First-principles data

formula, symmetry, system, functional, remark, result
m-hafnium oxide, -, "lithium-on-hafnium substitution, charge -2, spin 1/2, about C1 symmetry", DD-PBE0 on HSE06 geometries, this charge is never the stable one, total hafnium spin population -0.03 electrons; total lithium spin population 0.00 electrons; total oxygen spin population 1.03 electrons
HfSiO4, I41/amd, "vacancy of Hf, charge -3, spin 1/2, about Cs symmetry", HSE06 hybrid DFT, this charge is never the stable one, total hafnium spin population -0.01 electrons; total oxygen spin population 1.01 electrons; total silicon spin population -0.01 electrons
HZO, "Pc, No. 7", "silicon-on-hafnium substitution, polar orthorhombic phase, Hf and Zr in alternate (001) planes, charge -1, spin 1/2, about C1 symmetry", DD-PBE0 on HSE06 geometries, -, total hafnium spin population 0.02 electrons; total oxygen spin population 0.34 electrons; total silicon spin population 0.60 electrons; total zirconium spin population 0.04 electrons